Simulation summary

r2SCAN+rVV10 run on anatase TiO₂(101) fluorinated to 5.2 terminal plus 5.2 bridging F per nm², etch step *TiF + HF(g) → *TiF-F + H (on 1 O), where F is shared with Ti (HF splitting its H-F bond), at a site with one Ti that starts bonded to O at 1.86, O at 1.93, O at 1.93, O at 1.96, O at 2.00 and F at 1.98 Å, 1.16 nm² cell finished: Ti-F distance at the transition state (a bond that the reaction forms) = 2.05 Å, fluorine–hydrogen separation in the transition state for the bond that breaks = 1.18 Å, lower bound on the magnitude of the TS imaginary frequency = 368 cm-1